diamond cubic Si (space group Fd-3m, cubic), substitutional gold dopant complexed with a substitutional carbon dopant, charge 0, spin 1/2, about Cs symmetry; HSE06 hybrid DFT; sum of Au atomic spin populations: 0.18 electrons; sum of C atomic spin populations: 0.01 electrons; sum of Si atomic spin populations: 0.81 electrons